When InLa₆Sn₂(101̄0) surface (space group P6̄2m) (15.0-Å-thick slab) is calculated with DFT (LDA), the work function φ is 2.87 eV.
We ran DFT-r2SCAN on the (10-11) surface of Ag2Al3 (space group R-3m) (7.6 Å film) and found that its work function φ is 4.30 eV.
We ran DFT-PBEsol on a (100)-oriented slab of HfNbPd (approximately 8 Å thick, indexed in the ordered unit cell, with Ag on the outermost Pd sites) and found that its work function φ is 3.72 eV.
We ran DFT-r2SCAN on GeHfRu₂(110) surface (space group Fm3̄m) (4.4-Å-thick slab) and found that its work function φ is 4.17 eV.
We ran DFT-r2SCAN on the (100) surface of FeCo5Ni2 (space group I4/mmm) (6.9 Å film) and found that its work function φ is 4.46 eV.
We ran DFT-PBEsol on Al₂CuIr(110) surface (space group Cmme) (6.4-Å-thick slab) and found that its work function φ is 4.83 eV.
We ran DFT-PBEsol on Cu₅Rh(101̄0) surface (space group R32) (5.1-Å-thick slab) and found that its work function φ is 4.60 eV.
When Al₅Co₂Ni(100) surface (space group I4mm) (9.9-Å-thick slab) is calculated with DFT-HSE06, the work function φ is 4.55 eV.
When the (001) surface of YAl (space group Cmcm) (6.6 Å film) is calculated with rev-vdW-DF2, the work function φ is 3.66 eV.
We ran DFT-HSE06 on the (100) surface of BaZnAlSi2 (space group I-4m2) (6.7 Å film) and found that its work function φ is 3.38 eV.
We ran HSE12 on BaCuSn₃(100) surface (space group I4mm) (9.8-Å-thick slab) and found that its work function φ is 3.68 eV.
We ran r²SCAN+rVV10 on Cu₅Ni(101̄0) surface (space group P3̄m1) (6.5-Å-thick slab) and found that its work function φ is 4.59 eV.